| compound | system | functional | remark | bond dissociation energy at 0 K [eV] |
|---|---|---|---|---|
| gas-phase dissociation BMeBr2 → BBr2 + CH3 | - | PBE0-D3(BJ)//ωB97X-D3(BJ) | not checked against measurements | 4.36 |
| FeBr2(CO)(g) dissociating to FeBr2(g) and CO(g) | - | CCSD(T)//ωB97X-D3(BJ) | not checked against measurements | 0.55 |
| gas-phase dissociation SnH3Ph → SnH3 + Ph | - | CCSD(T)//ωB97X-D3(BJ) | not checked against measurements | 3.37 |
| gas-phase dissociation tBuNH2 → tBu + NH2 | parent molecule: tert-butylamine | ωB97M-V//ωB97X-D3(BJ) | not checked against measurements | 3.59 |
| splitting of a free SnBrI3 molecule into neutral SnBrI2 and I fragments | - | PBE0-D3(BJ)//ωB97X-D3(BJ) | not checked against measurements | 2.28 |
| splitting of a free SiFClBrI molecule into neutral SiFClBr and I fragments | - | PBE0-D3(BJ)//ωB97X-D3(BJ) | not checked against measurements | 3.11 |
| splitting of a free MoHF molecule into neutral MoF and H fragments | - | PBE0-D3(BJ)//ωB97X-D3(BJ) | not checked against measurements | 2.47 |
| the gas-phase dissociation MoCp2 → MoCp + Cp | - | PBE0-D3(BJ)//ωB97X-D3(BJ) | not checked against measurements | 5.31 |
| splitting of a free SiF2Br molecule into neutral SiF2 and Br fragments | - | B2GP-PLYP-D3(BJ)//ωB97X-D3(BJ) | not checked against measurements | 1.94 |
| splitting of a free ZrClI molecule into neutral ZrCl and I fragments | - | ωB97M-V//ωB97X-D3(BJ) | not checked against measurements; a ground state's spin is unsure | 3.81 |
| splitting of a free MoCl3 molecule into neutral MoCl2 and Cl fragments | - | CCSD(T)//ωB97X-D3(BJ) | not checked against measurements | 3.93 |
| splitting of a free PbOF2 molecule into neutral PbF2 and O fragments | - | r2SCAN-D4//ωB97X-D3(BJ) | not checked against measurements | 0.71 |